rev-vdW-DF2 predicts that atomic H adsorbed on Ru(0001) precovered with 2.9 PF3 per nm² (1.02 nm² cell) has a q_ads (Bader) of -0.25 e, an adsorption-induced work function shift Δφ of -0.01 eV and a highest-frequency harmonic mode of the adsorbate of 1106 1/cm.

rev-vdW-DF2 gives the reaction Ir(MeCp)(cod)* + O* → Ir(cyclo[CCH2CH2CHCHCH2CH2CH])(MeCp)* + OH* on Ir(100) (cod: 1,5-cyclooctadiene) (remark: this method puts whole depositions too far uphill; an adsorbate's ring lies on the surface, and has nearly left its metal) a reaction energy with each species adsorbed separately of -3.48 eV.

RPBE//rev-vdW-DF2 gives N2* on Rh(111) at an EtCp precoverage of 1.9 nm⁻² (1.57 nm² of surface per periodic cell) (remark: the same calculation in rev-vdW-DF2 missed its lab check on clean surfaces; the clean surface's cell may differ in width) an E_ads − E_ads(clean surface), positive if weaker of 0.17 eV.

HSE06 predicts that the (Zr_Al–Ge_Al) defect complex in AlN (charge -1, spin 1/2, about Cs symmetry, nucleus: Al with 4 N at 1.88 to 1.90 Å, 5.3 Å from the atom with the most spin, mean of 2 alike) (remark: the isotropic part lacks core polarization) has a principal ²⁷Al hyperfine coupling of smallest magnitude of 7.88 MHz, a ²⁷Al principal hyperfine constant A_ii (middle in magnitude) of 7.92 MHz and an aluminum-27 A-tensor principal value with the largest magnitude of 9.67 MHz.

r²SCAN on r²SCAN+rVV10 geometries gives a C atom (bonded to H and 2 C, and to W of the surface; one of 2 alike) of intact adsorbed benzotriazole on adsorbate-free W (110) facet (adsorbed at a surface density of 0.88 × 10¹⁴ per cm²) a C Bader charge (ground state) of -0.24 e, a final-state partial charge on C from Bader analysis, including the charge of the core hole of -1.26 e, an extra electrons in the adsorbate's Bader volumes with the core hole relative to the ground state (overestimate of charge transfer) of 0.85 and a peak-to-peak variation of the initial-state carbon 1s shift among like atoms of 0.26 eV.

LAK with a full core hole on r²SCAN geometries gives an O atom (neighbours Zn at 1.88 Å (which has 3 O), Ga at 1.94 Å (4 O), Zn at 2.13 Å (5 O), Zn at 2.15 Å (4 O); 2.12 Å from the defect) at an O vacancy (charge +2; the missing O was bonded to 4 Zn; nearest metals Zn at 1.9 Å, Zn at 2.0 Å, Zn at 2.3 Å, Zn at 2.4 Å and Ga at 2.9 Å) in Ga-Zn-O in the amorphous phase (Ga:Zn at. ratio 1:5) (1 eV broadening, energies calibrated against the measured ZnO peak) (remark: not checked against measurements; a learned potential made the glass) a cross section at the 1st of 2 maxima in the O K-edge NEXAFS spectrum of 1.04 Mb and an O K-edge XAS intensity at the top of peak 2 of 2 (as a cross section) of 0.52 Mb.

LAK on r²SCAN geometries gives the nearest metal to an H on metal at an O vacancy holding two H (charge 0) in amorphous phase of In-Ga-Zn-O with 1:1:4 cation stoichiometry (remark: such values missed their lab check; a learned potential made the glass; some sites include a lasting rearrangement of the glass) a ⁶⁷Zn QCC magnitude (C_Q), avg. of 7 sites where the metal is Zn of 14.7 MHz, an unsigned ⁶⁷Zn QCC (C_Q), min. over 7 Zn sites of 9.6 MHz, a maximum magnitude of the ⁶⁷Zn quadrupolar coupling constant C_Q over 7 sites where that atom is Zn of 20.5 MHz, a 1σ spread in the magnitude of C_Q(⁶⁷Zn) across 7 Zn sites of 3.9 MHz, an average absolute value of e²qQ/h (C_Q) for ⁷¹Ga at 4 such sites occupied by gallium of 11.4 MHz and a magnitude of the weakest ⁷¹Ga NMR quadrupolar coupling C_Q among 4 such Ga sites of 6.1 MHz.

r2SCAN predicts that Ge on Ga's site with added H near the interface of Al2O3 on GaN(0001) (3.5 Å from the Al2O3/Ga-face GaN(0001) interface (interface 1), on the GaN side) (remark: one site in one model; one charge is only metastable; the passivant doesn't stay bonded at the defect; its depth differs with its charge; the same calculation in HSE06 missed its lab check) has a thermodynamic charge transition level ε(+2/+1) referenced to the GaN valence band maximum of 3.62 eV.

rev-vdW-DF2 gives the reaction Si3H8* → SiH3SiH2SiH2* + H* on Si-terminated NiSi2(111) precovered with 5.2 CH2CHCH2 per nm² (1.15 nm² cell) (remark: this method missed its lab check on clean surfaces' barriers; the layer has a lower arrangement that the search missed; the surface itself rearranges; the search may have missed a lower arrangement of the layer; the barrier may be too low, as DFT didn't follow the whole path) an apparent activation barrier, referenced to the gas-phase reactant of 1.44 eV.

HSE06 ΔSCF gives a Si atom (bonded to 4 O at 1.61 to 1.63 Å; 2.3 Å from the defect's centre; 4.2 Å into the amorphous SiO2 from the interface) at an O vacancy (charge +2; 6.2 Å into the amorphous SiO2 from the interface) in a stack of m-phase HfO2(001) on an amorphous SiO2 layer (remark: atoms' shifts narrowly missed their lab check; one small model of the interface; includes a wider rearrangement of the stack; not converged with the cell's size; the frozen core made Si's shifts 12% too large in test molecules) a Si 2p core-electron binding energy shift (ΔCEBE), zeroed at the interior average of the amorphous SiO2 film without the defect of 0.41 eV.

RPBE predicts that Ta at the coincidence interface of Rh(111) with Ti-terminated TiN(111) (one solute atom per 1.00 nm², matched at 16:13 surface cells, rotated by 13.9°, TiN strained by -0.4% and -0.4%) (remark: the same calculation in r2SCAN missed its lab check; an idealized interface, with no sites tried inside the TiN; the conductor would break within itself first) has a Rice-Wang change in cleavage work per impurity atom (negative when embrittling), impurity left on the TiN side of the cleaved interface of 4.02 eV.

rev-vdW-DF2//r²SCAN+rVV10 predicts that the reaction AlCl3(PMe3)* + PMe3(g) → AlCl3(PMe3)2* at a top Al atom (originally bonded to 3 O) on bare amorphous Al2O3 (1.11 nm² cell) (remark: not checked against measurements; a state may be metastable; crowded by its periodic images; one patch of a glass that a learned potential made) has an energy of reaction for ligand uptake of -0.30 eV.